First-principles data

## TaMo2 [P63/mmc, No. 194]
HSE06 results
calculated band gap E_g: 0.00 eV

## ZnAs2Te [R3m], +1% biaxial strain in the (0001) plane, other dimensions held
HSE06+D3 results
calculated band gap E_g: 0.88 eV

## Nb3AlN [Cmcm, No. 63], constrained to the Nb3GaN lattice
optB88-vdW results
calculated band gap E_g: 0.00 eV

## Co3Zn4 [R-3m, No. 166]
PBEsol+SOC results
calculated band gap E_g: 0.00 eV

## PdNb2Se6 [C2/m, No. 12]
LDA results
calculated band gap E_g: 0.00 eV

## Sn3Ge3S2Te4 [Pm]
HSE06 results
calculated band gap E_g: 0.29 eV

## Ti8C2N3 [C2/m]
SCAN results
calculated band gap E_g: 0.00 eV

## HfNiSiAs [P4/nmm]
r²SCAN results
calculated band gap E_g: 0.00 eV